{"compound": "hexagonal InNi6Sb", "space_group": "P-6m2, no. 187", "method": "r2SCAN-L", "calculated Eg [eV]": 0.00}
{"compound": "hexagonal GeTiZn", "space_group": "P-6m2, no. 187", "method": "optPBE-vdW", "(ρλ)_ab [10⁻¹⁶ Ω m²]": 15.32, "ρλ along the c-axis [10⁻¹⁶ Ω m²]": 9.637}